First-principles data

CsSnSb (P6_3mc, No. 186), temperature: 600, bands: hse06, carriers: electrons, doping: 19 by phonons at Γ and the response to a field (r2SCAN+rVV10) => static dielectric constant εs (AMSET input) 12.0, effective POP energy 11 meV
CdIn3AsSe4 (P1, No. 1) by r2SCAN+rVV10 => low-frequency dielectric constant 11.0
Zr4CN3 (Pm-3m) by r2SCAN => magnetic moment 0.00 Bohr magnetons per atom
HfNbC2 (I4_1/amd, No. 141) by r2SCAN => mass density 10.38 g/cm^3, signed distance to the hull of all other phases (positive above) 6 meV/atom, cohesive energy Ec 7.88 eV atom⁻¹, DOS at EF 0.26 per eV per atom
Ba3LaAlGeO8 (Pc) by r2SCAN => mean sound velocity (Debye average) 3.05 km/s, maximum sound velocity over all directions 5.34 km/s, speed of the slowest acoustic mode in its slowest direction 2.48 km/s, characteristic acoustic impedance of the polycrystalline material 28.2 MRayl, minimum lattice thermal conductivity at 300 K (Cahill model) 0.83 W/(m·K)
Cu2TiTe4 (I-42m) by r2SCAN+rVV10 => cell volume per atom 28.1 Å3/atom
LuZrHgIn5 (P4/mmm), (111) surface by r2SCAN => E_surf 0.79 J/m2
ScAl(BO3)2 (R-3, No. 148), temperature: 300, grain: 20, mass of: Al, mass: 45.0 by Boltzmann equation in the hybrid HSE06, with Al's mass set to 45 => mean LTC at 300 K and 20 nm grain size from BTE calculations with the HSE06 hybrid functional after changing one element's atomic mass 7.37 W/(m·K)